{"compound": "ZnO", "system": "Cu atom occupying a Zn lattice site (Cu_Zn), charge state +1, 2 unpaired electrons, free-carrier scattering neglected, defect concentration 1 × 10²⁰ cm⁻³", "method": "PBEsol (partly with r²SCAN force constants) + T-matrix and Boltzmann transport", "remark": "the same calculation in r2SCAN missed its lab check on dopants that give free carriers; the defect's scattering is probably a little low; leaves out scattering by the defect's spin or reorientation; the change in the bonds probably reaches beyond the atoms calculated; from a small supercell, whose images affect the defect strongly; the longest shear waves are probably too slow; sensitive to a small gap between the defect's levels", "average defect scattering rate of 0.5 THz phonons from the force-constant difference alone [ns⁻¹]": 0.053, "average defect scattering rate of 1 THz phonons from the force-constant difference alone [ns⁻¹]": 0.83}
{"compound": "reaction Ni(acac)2* → Ni(acac)* + acac* on Al/Ni-terminated NiAl(110) precovered with 4.9 C2H5 per nm²", "system": "1.64 nm² cell, acac: acetylacetonate", "method": "harmonic transition-state theory on r²SCAN+rVV10//rev-vdW-DF2", "remark": "the same calculation in rev-vdW-DF2 missed its lab check on clean surfaces' barriers; the layer rearranges into a higher form than its reference, and a lower one may exist; getting through the layer probably has a higher barrier; DFT didn't follow the whole path; may be too fast, as any rise to the separated fragments isn't counted", "log10 of the forward rate coefficient in s⁻¹ at 200 °C": 13.0, "log10 of the forward rate coefficient in s⁻¹ at 300 °C": 13.1, "log10 of the forward rate coefficient in s⁻¹ at 400 °C": 13.1, "decadic logarithm of the reactive sticking coefficient at 300 °C in the absence of blocking by the layer": 0.0}
{"compound": "isolated neutral Tc–Re atom pair", "system": "lowest-energy electronic solution found, head-on encounter, energy as ECM", "method": "scalar-relativistic MP2", "remark": "not checked against measurements; lacks spin-orbit coupling, which matters here; far from CCSD(T), as second order isn't enough", "closest-approach distance at 10 eV [Å]": 1.497}
{"compound": "Sc–O bond cleavage in Sc(OH)F(H2O)-OSc(OH)2(H2O) (a cluster model of Sc2O3) by H3PO4 in aqueous solution", "system": "with 3 extra explicit water molecules and 1 M etchant, route where the new group first attaches to the metal", "method": "ωB97M-V/C-PCM//B3LYP-D4", "remark": "this method missed its lab check; includes the metal's uptake of water; the metal may hold too few waters; forms with a further bridge, which can be much lower, were left out", "ΔG of the reactant complex vs. separated reactants (25 °C) [kJ/mol]": -127.8, "Gibbs free energy of the first transition state (Sc-O bond formation) relative to the separated reactants at 25 °C [kJ/mol]": -132.8, "ΔG for forming the first intermediate, with the bond unbroken and a new non-water ligand on the metal, from the separate reactants at 25 °C [kJ/mol]": -189.9, "relative free energy of TS2 at 25 °C (Sc-O bond formation, separated reactants taken as zero) [kJ/mol]": -153.8, "ΔG of the second intermediate vs. separated reactants (bond intact, new ligand other than H2O on the metal, 25 °C) [kJ/mol]": -166.8, "Gibbs free energy change from the isolated reactants to transition state 3 (scandium–oxygen bond scission) at 25 °C [kJ/mol]": -141.0}
{"compound": "reaction Al(dmap)Cl* → Al(dmap)* + Cl* on Al/Cu-terminated θ-CuAl2(101)", "system": "dmap: 1-dimethylamino-2-propoxide", "method": "optB88-vdW//rev-vdW-DF2", "remark": "the same calculation in rev-vdW-DF2 missed its lab check", "activation barrier relative to the adsorbed reactant [eV]": 0.57}
{"compound": "amorphous In-Ga-Zn oxide (In:Ga:Zn = 1:3:2)", "system": "Ga atom (bonded to 4 O; 3.44 Å from the defect) at an O vacancy (charge +2; the missing O was bonded to 2 Ga and 1 Zn; nearest metals Ga at 2.0 Å, Zn at 2.2 Å, Ga at 2.2 Å, Ga at 2.9 Å and Ga at 2.9 Å)", "method": "HSE06 on r²SCAN geometries", "remark": "such values missed their lab check; a learned potential made the glass", "gallium-71 quadrupolar coupling C_Q [MHz]": 14.4}
{"compound": "bilayer of MoSiGeN4 (N-Si-N-Mo-N-Ge-N from the bottom) on MoSi2N4 in AbBcBbA BcCaCcB stacking", "system": "stacking sequence read from the bottom up, capital letters denote anions, lattice-matched by strain", "method": "HSE06-D3(BJ) on r²SCAN+rVV10 geometries", "remark": "not checked against measurements", "out-of-plane potential difference (top minus bottom, in vacuum) [mV]": -448.3}
{"compound": "polar Pca2₁ phase of ZrO2 with 12.5 cat.% Ho and compensating vacancies on 3.12% of O sites", "system": "fully relaxed Zr28Ho4O62 supercell, one special quasi-random structure", "method": "r²SCAN+rVV10", "remark": "a more distorted form of the stress-free polar phase is lower", "mean Bader net atomic charge on holmium [e]": 2.21, "mean Bader net atomic charge on zirconium [e]": 2.68, "mean Bader net atomic charge on oxygen [e]": -1.35}
{"compound": "single Y adatom on 1L-WSe2", "method": "transition-state theory on r²SCAN+rVV10", "remark": "this method missed its lab check on barriers; the prefactor is assumed, and may be tenfold off", "surface-diffusion hop rate per path, lowest-barrier direction, 25 °C [s⁻¹]": 12000, "surface-diffusion hop rate per path, lowest-barrier direction, 100 °C [s⁻¹]": 860000, "surface-diffusion hop rate per path, lowest-barrier direction, 250 °C [s⁻¹]": 1.2e+08, "surface-diffusion hop rate per path, lowest-barrier direction, 400 °C [s⁻¹]": 2e+09}
{"compound": "V_O near the a-Al2O3/1L-WSe2 interface", "system": "2.1 Å deep in the a-Al2O3 layer measured from interface 1, bonded to 3 Al", "method": "HSE06+D3(BJ)", "remark": "one site in one model", "net spin magnetic moment in charge state +1 [μB]": 1, "smallest Al-Al interatomic distance across the vacant site (charge state +1) [Å]": 3.05, "Hirshfeld spin on the main spin-bearing atom, Al, q = +1 [μB]": 0.49}
{"compound": "GaN", "system": "Mn-vacancy pair (Mn_Ga–V_N), net charge +3, S = 2 spin state, roughly Cs-symmetric", "method": "DD-PBE0 on HSE06 geometries", "sum of Ga atomic spin populations [electrons]": 0.11, "sum of Mn atomic spin populations [electrons]": 3.83, "sum of N atomic spin populations [electrons]": 0.06}
{"compound": "glassy Ga2O3", "system": "O atom (bonded to 3 Ga; 2.55 Å from the defect) (the lower in coupling of 2 such) at an O vacancy holding one H (charge +1; as H on metal; the missing O was bonded to 3 Ga; nearest metals Ga at 1.9 Å, Ga at 2.1 Å, Ga at 2.1 Å, Ga at 3.0 Å and Ga at 3.2 Å)", "method": "r2SCAN", "remark": "such values missed their lab check; a learned potential made the glass", "nuclear quadrupole coupling constant C_Q of ¹⁷O [MHz]": 4.65, "EFG asymmetry parameter η": 0.87}
{"compound": "elementary step *Si3H8 → *SiH3SiHSiH3 + *H on Si-terminated C54-TiSi2(111) in the presence of 4.4 preadsorbed CH3CH(CH3)O per nm²", "system": "cell cross-section 1.36 nm^2", "method": "RPBE//rev-vdW-DF2", "remark": "the surface itself rearranges; the layer rearranges into a lower form than its reference; an adsorbed state may be short-lived; it may split as it lands; the layer has a lower arrangement that the search missed; counts from the reactant's rearranged layer; the top may be too high, as its layer is in a higher form than the reactant's; the search may have missed a lower arrangement of the layer; the reactant is unbound in this method, so this means little", "activation barrier relative to the adsorbed reactant [eV]": 3.21}
{"compound": "Ge-Si bond oxidation by H2O2 + F⁻ (aqueous, SiGe cluster model Ge(OH)3-SiH3)", "system": "3 additional explicit water molecules, 1 M preassociated etchant, stepwise oxidation", "method": "LC-ωPBE-D3(BJ)/SMD//B3LYP-D4", "remark": "this method missed its lab check; B3LYP-D4 and ωB97M-V disagree, so the saddle may be misplaced; ωB97M-V's barriers for Ge and SiGe are far above those from measured etch rates", "activation free energy at 25 °C (largest rise from the reactants or any earlier minimum) [kJ/mol]": 101.4, "log10 of the pseudo-first-order Eyring rate constant per bond in s⁻¹ at 25 °C and 1 mol/L preassociated etchant": -5.0}
{"compound": "AlN", "system": "Ge-vacancy pair (Ge_Al–V_N), charge -1, spin 1/2, about Cs symmetry, nucleus: N with 4 Al at 1.86 to 1.92 Å, 3.57 Å from the atom with the most spin, mean of 2 alike", "method": "r²SCAN on HSE06 geometries", "remark": "this charge is never the stable one; in a test radical the isotropic part was over 25% off the all-electron value", "isotropic part of the nitrogen-14 hyperfine tensor [MHz]": 26.2, "¹⁴N dipolar HFCC A_dip (A∥ = A_iso + 2A_dip) [MHz]": 2.89}
{"compound": "the aqueous cleavage of the Si-F bond of Si(OH)3-F by water", "system": "no further explicit waters, etchant at 1 mol/L, associative path", "method": "DLPNO-CCSD(T)/CBS//B3LYP-D4 plus ωB97M-V/SMD solvation", "remark": "this method missed its lab check", "ΔG of the reactant complex vs. separated reactants (25 °C) [kJ/mol]": 6.5, "Gibbs free energy of the intermediate (adduct) relative to the separated reactants at 25 °C [kJ/mol]": 42.4, "Gibbs free energy of TS2 (Si–F bond cleavage with H transfer) relative to the separated reactants at 25 °C [kJ/mol]": 142.2, "relative Gibbs energy of the post-reaction complex (25 °C, separated reactants as zero) [kJ/mol]": 43.1}
{"compound": "diffusion of the pair of substitutional As and a vacancy on Si sites along the Σ5 (310)[001] symmetric tilt grain boundary in fluorite NiSi2", "method": "r2SCAN", "remark": "not checked against measurements; a lower path may exist", "energy barrier to migration along [001] [eV]": 1.78, "energy barrier to migration along [1-30] [eV]": 2.04, "excess migration barrier over bulk for the easiest direction [eV]": 0.30, "migration barrier in the easiest direction minus the bulk's, plus the segregation energy [eV]": -0.17}
{"compound": "gas-phase dissociative electron capture by ZrCl3(NSi2H6) producing the rearrangement ion [ZrCl2(NSi2H6)]⁻ and a free Cl atom", "method": "CCSD(T)//ωB97X-D3(BJ)", "remark": "not checked against measurements", "0 K thermochemical threshold energy [eV]": 3.56}
{"compound": "gas-phase ion-pair formation e⁻ + Zr(NMe2)(OH)2 → Zr(OH)2⁻ + NMe2⁺ (rearranged) + e⁻", "method": "CCSD(T)//ωB97X-D3(BJ)", "remark": "not checked against measurements", "0 K thermochemical threshold energy [eV]": 9.18}
{"compound": "amorphous SiO2 slab bearing 4.1 OH per square nanometer of surface", "system": "band of the rock of CH3 bonded to Si (the highest in wavenumber of 3 such; 2 modes per cell) at the reacting site after the step O-H* + SiMe3(NC4H8) → O-SiMe2(NC4H8)* + CH4, supercell cross-section 1.5 nm²", "method": "r²SCAN+rVV10", "remark": "not checked against measurements; one small patch, and a learned potential made the glass; the product may have lower forms", "infrared intensity per cell for polarization perpendicular to the surface [km/mol]": 30}
{"compound": "amorphous ternary oxide containing indium and gallium in a mole ratio of 1 to 5", "system": "O atom (bonded to 1 In and 2 Ga; 2.67 Å from the defect) at interstitial H (charge -1; as H on metal; nearest metals In at 1.8 Å, In at 2.0 Å, Ga at 2.8 Å, Ga at 2.8 Å and In at 3.2 Å)", "method": "r2SCAN", "remark": "not checked against measurements; a learned potential made the glass; usually not the lowest form at this charge; includes a lasting rearrangement of the glass; without the cell's charged background, about 0.2 eV higher per unit of positive charge; with the core hole its sign may differ", "O 1s binding energy shift without final-state effects, relative to the O average in the defect-free film [eV]": 0.12, "initial-state contribution to the O 1s binding energy shift, referenced to the same atom with no defect present [eV]": 0.35}
{"compound": "Si(111) whose top-layer Si atoms each carry one Br", "system": "etch step F(g) → F (on the site's own Si), with none of the surface's bonds parted (the first reaction of F• near the Si-Si back bond of (*Si)3SiBr), 1.15 nm^2 surface supercell", "method": "HSE06-D3(BJ)//r²SCAN+rVV10", "remark": "this method missed its lab check on barriers; a barrierless path may exist; another bond may react more easily; its electronic state is in doubt; semilocal DFT tends to lower or remove radicals' barriers; the etchant has already bound at the start; the saddle may be that of another motion", "activation barrier from the start of the path [eV]": 0.24, "energy of the transition state relative to the isolated reactants [eV]": -1.75}
{"compound": "otherwise clean GaP(110)", "system": "reaction H* + H* → H2(g) (recombinative desorption) at two top atoms that face each other across a trough (Ga-H and P-H), slab area 1.25 nm² per cell", "method": "RPBE//r²SCAN+rVV10", "remark": "not checked against measurements; a state may be no true minimum", "reaction energy to the adsorbed products, before desorption [eV]": -0.11, "energy change on desorption of the product molecule (adsorbed → gas) [eV]": -0.05}
{"compound": "distorted form of the adsorbate-free c-TaN(100) surface", "system": "S atom (in OS; bonded to O, and to Ta of the surface) of reacted SOCl2 (split into OS (on Ta) and 2 × Cl (on Ta)), coverage = 0.65/nm2", "method": "r²SCAN ΔSCF on r²SCAN+rVV10 geometries", "remark": "its lab check passed, but had no case like this; the thin slab distorts; the surface is metastable, as it has a lower form; the slab is probably too thin, so it may be 0.4 eV off; other products may be lower", "S 2p3/2 BE (vs. EF, one-point calibration to experiment) [eV]": 162.13}
{"compound": "non-crystalline In–Ga–Zn oxide with [In]:[Ga]:[Zn] = 1:1:4", "system": "Zn atom (bonded to 4 O; 3.60 Å from the defect) at an O vacancy with one H 2.9 Å away (charge -1; as H on metal; the missing O was bonded to 4 Zn; the metals nearest to the vacant site are Zn at 1.1 Å, Zn at 1.6 Å, Zn at 2.2 Å, Zn at 3.2 Å and Zn at 3.3 Å)", "method": "LAK on r²SCAN geometries", "remark": "such values missed their lab check; a learned potential made the glass; metals trap two of the electrons, and in HSE06 such forms are almost never as stable as charge +1; includes a lasting rearrangement of the glass; the sign means little, as η is near 1", "⁶⁷Zn quadrupole coupling C_Q (eQV_zz/h) [MHz]": 28.3}
{"compound": "gas-phase ligand exchange TiCpCl3 + AlH3 → TiHCl3 + AlH2Cp", "method": "r²SCAN-D4 on a saddle from the learned potential OrbMol-v2", "remark": "not checked against measurements; DFT didn't confirm this saddle", "transition-state energy without ZPE or thermal corrections vs. the free reactants (singlet route, step 2 of 2) [kJ/mol]": -11.8}
{"compound": "clean Ir(111) surface", "system": "band of the Ir-C stretch of CH3 bonded to Ir (one mode per cell) at the reacting site before the step Me* + H* → CH4 (earlier: CH4 dissociates at a bond to H), supercell cross-section 1.0 nm²", "method": "rev-vdW-DF2", "average bond length for the stretching mode [Å]": 2.128}
{"compound": "N diffusion along the Σ11 (332)[1-10] symmetric tilt grain boundary in bcc Ta", "method": "r2SCAN", "remark": "this method missed its lab check", "Q = E_f + Em along [1-10] (E_f = 0 if no defect must form) [eV]": 2.29, "Q = E_f + Em along [11-3] (E_f = 0 if no defect must form) [eV]": 2.11, "activation energy difference relative to bulk diffusion, along the easiest direction [eV]": 0.57, "lowest grain-boundary diffusion activation energy relative to bulk, including the segregation energy [eV]": 0.08}
{"compound": "reaction Ru(Me-amd)2(CO)2* → Ru(Me-amd)(CO)2* + Me-amd* on Ru(10-15) precovered with 10.6 B per nm²", "system": "1.69 nm² cell, Me-amd: N,N'-dimethylacetamidinate", "method": "optB88-vdW//rev-vdW-DF2", "remark": "the same calculation in rev-vdW-DF2 missed its lab check on clean surfaces' barriers; the surface itself rearranges; a bond is so stretched that an adsorbate may be little more than its pieces; the search may have missed a lower arrangement of the layer; only an estimate, as no saddle converged", "activation barrier relative to the adsorbed reactant [eV]": 0.20}
{"compound": "Mo2N", "space_group": "I41/amd", "system": "Bi atom occupying a Mo lattice site (Bi_Mo)", "method": "optB86b-vdW on r²SCAN geometries", "remark": "not checked against measurements; the host's order may not be its lowest; the perfect host can distort, which makes this less sure; may not be converged with the cell's size", "heat of solution of bismuth (references: bulk Bi and bulk Mo) [eV]": 3.68}
{"compound": "Hf substituting for Si near the interface of orthorhombic-phase Hf0.5Zr0.5O2(100) on amorphous SiO2", "system": "1.0 Å deep in the a-SiO2 layer measured from interface 2, bonded to 5 O", "method": "HSE06", "remark": "one site in one model; involves a charge at which the stack's own anions bond to each other; this method missed its lab check", "effective electron correlation energy, U_eff, of the defect in charge state +1 [eV]": -0.85}
{"compound": "zinc-blende GaAs", "space_group": "F-43m", "system": "Sn on Ga's site next to a vacancy of As, net spin 1 μB at charge +1 and 0 μB at charge 0, in a metastable form at charge +1", "method": "r2SCAN", "remark": "one charge is never the lowest (negative U); one vibration describes it poorly; such values missed their lab check", "effective mode energy in charge state +1, one-dimensional +1/0 configuration coordinate [meV]": 8, "Huang–Rhys factor on the q = 0 potential energy surface, starting from the q = +1 structure": 42, "effective mode energy in charge state 0, one-dimensional +1/0 configuration coordinate [meV]": 13, "FWHM at 0 K of the luminescence from electron capture by a centre of charge +1 [eV]": 0.08}